DFT results

[DFT-HSE06] GeSb₂SeTe₃, sheet: calculated band gap = 1.02 eV